Calculated properties

Task: estimate the SevenNet-0+D3(BJ) (machine-learned potential) result for Si6H16O4P2 in P-1 (remark: doubtful: it relaxed to a cell whose proportions differ from the given one's by over 8%).
Answer: K0 9 GPa

Q: What does MACE-MPA-0 (machine-learned potential) give for NbPbO3 in Pm-3m?
A: The K0 is 176 GPa.